| Crystal | Space group | Case | Theory | Energy released on O2 uptake [eV per molecule] | First-step O2 uptake by mass [%] |
|---|---|---|---|---|---|
| cubic HfRuSb | F-43m | species: O2 | r2SCAN | 10.34 | 1.2 |